First-principles data

orthorhombic MgO₃Zn₂ (#44), (132) facet / r2SCAN / surface energy: 1.3 J/m²
orthorhombic BaN₈OSi₆ (#44) / HSE06 / calculated band gap: 5.6 eV
monoclinic Ba₂LiNa₆ (#12) / r2SCAN+rVV10 / density: 1.85 g/cm³ / energy above competing phases: 16 meV/atom / cohesive energy: 1.42 eV/atom / states at Fermi level: 0.59 per eV per atom
orthorhombic Si₂Ta₃Ti (#42) / r2SCAN / mean energy of a set of vacancies: 2.91 eV
La15InMo8O48 (Cm) / HSE06 / volume: 16 Å³ per atom
tetragonal Cd₂OTe (#122), cadmium interstitial / the study of a defect (r2SCAN, against HSE06's band edges) / defect's formation energy in mid-gap, under the growth that favours it: -0.04 eV / interstitial's formation energy in mid-gap, from its element: -0.04 eV
orthorhombic GeLu₃Se₂ (#71), (001) facet / r2SCAN+rVV10 / work function: 2.6 eV
orthorhombic Ir₂W (#63) / r2SCAN / density: 21.53 g/cm³ / energy above competing phases: 23 meV/atom / cohesive energy: 7.75 eV/atom / states at Fermi level: 0.59 per eV per atom